Calculated properties

We ran r2SCAN+rVV10 on a neutral V_Cr center in CrGaMgS₄ (#74) (28-atom cell) (remark: doubtful: the run may have ended in a false, metastable or unconverged electronic or spin state) and found that its total spin moment per cell is 10 μ_B and its largest on-site spin moment is 2.855 μ_B.
We ran LDA on a Mg_In center in cubic spinel cadmium indate (25% Mg) and found that its total spin moment per cell is 1 μ_B and its largest on-site spin moment is 0.109 μ_B.